formula & case & functional & remark & result \\
\hline
Si(100)-(2×1):NH$_{2}$,H with one NH$_{2}$ and one H per dimer and the NH$_{2}$ groups aligned along one side of the row & reaction N-H* + InMe3 → N-InMe2* + CH4 (first ligand exchange), 1.18 nm² surface cell & r²SCAN+rVV10 & - & zero-point vibrational energy (ZPVE) correction to the barrier height, measured from the adsorbed state -0.15 eV; change in the transition-state energy on including ZPE, versus separated reactants -0.10 eV; change in zero-point energy on adsorption, before reaction 0.05 eV; ZPE(separated products) − ZPE(separated reactants) 0.00 eV \\
amorphous SiO$_{2}$ surface with 4.1 fluorine atoms per square nanometer & etch step (*O)SiF3 + HF(g) → *OH + SiF4(g) (HF breaking the last Si-O back bond; once the site has reacted with 1 HF), at the Si atom initially coordinated to three F at 1.56, 1.57 and 1.57 Å and one O at 1.61 Å, breaking the 1.61 Å bond, 1.45 nm² supercell & r²SCAN+rVV10 & one patch of a glass that a learned potential made; one site of one small amorphous model; the surface is metastable, as it has a lower form & ZPE correction to E$_{a}$ (adsorbed state → TS) -0.05 eV; transition-state ZPVE relative to that of the separated reactants 0.01 eV; change in zero-point energy upon adsorption, before reaction 0.05 eV; ΔE$_{ZPE}$ (separated reactants → separated products) 0.07 eV \\
β-Si$_{3}$N$_{4}$(0001) surface with 6.0 NH$_{2}$ groups and 6.0 NH groups per nm² & etch step (*N)2(*NH)SiH + H2O(g) → (*N)2SiH(OH)···*NH2 (H2O adding across the Si-N back bond (to *NH)), 1.50 nm² surface cell & r²SCAN+rVV10 & - & ZPE correction to E$_{a}$ (adsorbed state → TS) -0.07 eV; transition-state ZPVE relative to that of the separated reactants 0.01 eV; change in zero-point energy upon adsorption, before reaction 0.08 eV; ZPE correction to ΔE$_{rxn}$ (product relative to separated reactants) 0.16 eV \\
hydrogen-terminated germanium (111) with one Ge-H bond per top-layer atom & etch step (*Ge)3GeH + HF(g) + H2O(g) → (*Ge)3GeF + H2(g) + H2O(g) (HF replacing H, with H2O as the proton's relay), 1.25 nm² surface cell & r²SCAN+rVV10 & - & ZPE correction to E$_{a}$ (adsorbed state → TS) -0.08 eV; transition-state ZPVE relative to that of the separated reactants 0.06 eV; zero-point energy correction to the co-adsorption energy of the two reactant molecules 0.14 eV; ΔE$_{ZPE}$ (separated reactants → separated products) -0.12 eV \\
otherwise clean Si(001)-(2×1) surface & reaction Cl* + H* → HCl(g) (recombinative desorption) at facing atoms of two dimer rows (Ge-Cl and Ge-H), 2.36 nm² surface cell & r²SCAN+rVV10 & - & ZPE contribution to the activation energy -0.12 eV \\
H-covered 4H-SiC(0001) with one adatom bound to each topmost Si & etch step (*C)3SiH + HF(g) + H2O(g) → (*C)3SiF + H2(g) + H2O(g) (HF replacing H, with H2O as the proton's relay), 0.98 nm² surface cell & r²SCAN+rVV10 & on the hexagonally stacked one of this polytype's two terraces & ZPE correction to E$_{a}$ (adsorbed state → TS) -0.01 eV; transition-state ZPVE relative to that of the separated reactants 0.13 eV; zero-point energy correction to the co-adsorption energy of the two reactant molecules 0.13 eV; ΔE$_{ZPE}$ (separated reactants → separated products) -0.13 eV \\
hydroxylated monoclinic HfO2(001), with 7.6 bridging OH per nm² & reaction O-H* + InMe3 → O-InMe2* + CH4 (first ligand exchange), 1.06 nm² supercell & r²SCAN+rVV10 & - & ΔZPE (adsorbed reactants → transition state) -0.12 eV; vibrational zero-point contribution to the saddle-point energy relative to the reactants at infinite separation -0.07 eV; ZPE contribution to the adsorption energy of the intact reactant 0.05 eV; ZPE contribution to ΔE$_{rxn}$ (separated products relative to separated reactants) 0.04 eV \\